Relaxed structures from a DFT study of the reaction N2O* → NO* + N* on Mo(110) precovered with 1.7 PhEt per nm²

They can include metastable forms and reference structures, such as a clean host or a free molecule. Learned potentials proposed many of the starting structures, and made any amorphous part.

A slab (C24H30Mo100), relaxed in rev-vdW-DF2 with the first 50 atoms held:
154
Lattice="13.6343 0 0 -4.5448 12.8545 0 0 0 25" pbc="T T F"
Mo 0 0 6
Mo 2.727 0 6
Mo 5.454 0 6
Mo 8.181 0 6
Mo 10.907 0 6
Mo -0.909 2.571 6
Mo 1.818 2.571 6
Mo 4.545 2.571 6
Mo 7.272 2.571 6
Mo 9.998 2.571 6
Mo -1.818 5.142 6
Mo 0.909 5.142 6
Mo 3.636 5.142 6
Mo 6.363 5.142 6
Mo 9.089 5.142 6
Mo -2.727 7.713 6
Mo 0 7.713 6
Mo 2.727 7.713 6
Mo 5.454 7.713 6
Mo 8.181 7.713 6
Mo -3.636 10.284 6
Mo -0.909 10.284 6
Mo 1.818 10.284 6
Mo 4.545 10.284 6
Mo 7.272 10.284 6
Mo 0.909 1.286 8.226
Mo 3.636 1.286 8.226
Mo 6.363 1.286 8.226
Mo 9.089 1.286 8.226
Mo 11.816 1.286 8.226
Mo 0 3.856 8.226
Mo 2.727 3.856 8.226
Mo 5.454 3.856 8.226
Mo 8.181 3.856 8.226
Mo 10.907 3.856 8.226
Mo -0.909 6.427 8.226
Mo 1.818 6.427 8.226
Mo 4.545 6.427 8.226
Mo 7.272 6.427 8.226
Mo 9.999 6.427 8.226
Mo -1.818 8.998 8.226
Mo 0.909 8.998 8.226
Mo 3.636 8.998 8.226
Mo 6.363 8.998 8.226
Mo 9.089 8.998 8.226
Mo -2.727 11.569 8.226
Mo 0 11.569 8.226
Mo 2.727 11.569 8.226
Mo 5.454 11.569 8.226
Mo 8.181 11.569 8.226
Mo 10.897 0.002 10.432
Mo -0.915 2.584 10.429
Mo 4.545 2.572 10.437
Mo 0.916 5.131 10.442
Mo 2.719 7.718 10.443
Mo 10.901 7.715 10.442
Mo 4.538 10.292 10.433
Mo 2.718 0 10.455
Mo 5.436 0.009 10.468
Mo 13.622 0.011 10.464
Mo 1.826 2.555 10.465
Mo 7.279 2.575 10.476
Mo 10.015 2.566 10.456
Mo 3.643 5.138 10.466
Mo 9.078 5.135 10.453
Mo 11.8 5.147 10.474
Mo 6.359 5.153 10.451
Mo -0.01 7.712 10.47
Mo 5.445 7.722 10.462
Mo 8.186 7.698 10.459
Mo -3.611 10.283 10.45
Mo -0.899 10.291 10.454
Mo 1.822 10.286 10.458
Mo 7.277 10.28 10.471
Mo 3.635 12.851 10.456
Mo 0.873 1.287 12.565
Mo 6.357 1.299 12.641
Mo -0.007 3.852 12.567
Mo 8.2 3.886 12.55
Mo 10.882 3.855 12.591
Mo -0.859 6.384 12.604
Mo 1.815 6.446 12.603
Mo 4.514 6.479 12.569
Mo 7.255 6.453 12.585
Mo 0.927 8.982 12.598
Mo 3.629 9.007 12.598
Mo 6.325 9.011 12.567
Mo 0.013 11.528 12.56
Mo -2.737 11.579 12.58
Mo 2.717 11.556 12.575
Mo 8.214 11.554 12.573
Mo 3.636 1.271 12.732
Mo 11.803 1.28 12.684
Mo 2.689 3.858 12.653
Mo 5.435 3.912 12.704
Mo 9.997 6.447 12.688
Mo -1.828 8.984 12.689
Mo 5.446 11.599 12.693
Mo 9.065 1.295 12.754
Mo 9.056 9.026 12.75
C -2.058 7.209 14.586
C 7.118 12.43 14.587
C 5.197 1.35 14.742
C 10.635 1.803 14.803
C 3.073 2.615 14.788
C 5.95 2.603 14.757
C 3.823 3.861 14.8
C -3.038 9.457 14.834
H 8.015 11.815 14.835
C 11.843 1.01 14.856
C 9.31 1.199 14.936
C 3.755 1.339 14.936
C 5.258 3.852 14.924
H -1.18 6.569 14.85
C 10.283 6.589 14.876
C 9.129 7.436 14.88
C -1.844 8.642 14.861
C 9.26 8.881 14.935
C 5.836 11.78 14.874
C 4.671 12.605 14.915
H 5.712 0.452 15.106
H 6.98 2.578 15.112
H 10.72 2.845 15.147
H 3.308 4.764 15.143
H 2.045 2.654 15.158
H 8.175 7.012 15.216
H -2.937 10.494 15.184
H 0.309 1.027 15.268
H 10.237 5.6 15.336
H 5.813 10.788 15.331
H 3.736 12.159 15.271
H 5.76 4.686 15.413
H 0.233 8.503 15.389
H 8.474 9.455 15.431
H 8.556 1.748 15.503
H 2.107 0.12 15.585
H -0.508 2.573 15.563
H -0.458 10.118 15.578
H -0.871 12.169 15.604
C 13.018 1.479 15.681
C -0.672 9.046 15.729
C 3.172 0.271 15.834
C 12.89 1.11 17.166
C -0.919 8.764 17.218
H 12.829 0.018 17.296
C 3.329 0.599 17.324
H -1.106 7.693 17.392
H 4.391 0.708 17.592
H 2.823 1.544 17.574
H 11.981 1.552 17.602
H -1.797 9.322 17.581
H 0.122 1.473 17.739
H -0.049 9.061 17.823
H -1.647 12.658 17.95
